Calculated properties

A neutral Si vacancy (site 1 of 3) in Sr2Pt3PdSi4 (P-4m2) (30-atom cell) was studied in r2SCAN, where its density of electronic states g(E) within roughly 0.4 eV on either side of the Fermi level equals 0.492 states/eV per atom. Within AM05, a Se-on-Sb substitution (site 3 of 4) in Al5 As2 In1 Sb4 (P3m1) (1 of 12 replaced) (remark: doubtful: it includes the strain energy of another functional's geometry) is found to have a ΔE_sub of -0.3 eV. Within r²SCAN+SOC, a Hf-on-Nb substitution in Nb4 O5 (P42/nmc) (1 of 16 replaced) is found to have a density of electronic states g(E) within roughly 0.4 eV on either side of the Fermi level of 0.283 states/eV per atom. Within optPBE-vdW, a P-on-Te substitution in Li8 N2 Te1 (I41md) (1 of 4 replaced) (remark: doubtful: the moment doesn't fit the electron count, so bands are partly filled on this k-mesh) is found to have a total spin moment ms of the cell of 0.665 Bohr magnetons and a max. atomic spin moment ms of 0.069 Bohr magnetons.